Calculated properties

When the metal atom (of those within 4 Å) whose 1s level changes most at an O vacancy (charge +2) in amorphous In-Ga-Zn oxide (In:Ga:Zn = 5:1:3) is calculated with HSE06 ΔSCF on r2SCAN geometries (remark: not checked against measurements; a learned potential made the glass; some sites aren't minima in HSE06; some sites include a lasting rearrangement of the glass), the scatter (1σ) of the core-level In 3d binding-energy shift (over 13 sites where that is In) is 0.31 eV.

We ran HSE06 ΔSCF on r2SCAN geometries on a metal with a share of the trapped electrons at interstitial H (charge -1; with two electrons trapped on metals) in In-Zn-O in the amorphous phase (In:Zn at. ratio 1:1) (remark: not checked against measurements; a learned potential made the glass; most sites may ionize in a larger cell; some sites aren't minima in HSE06; most sites include a lasting rearrangement of the glass; most sites are probably less stable than at charge +1) and found that its scatter (1σ) of the core-level In 3d binding-energy shift (over 38 sites where that is In) is 0.31 eV.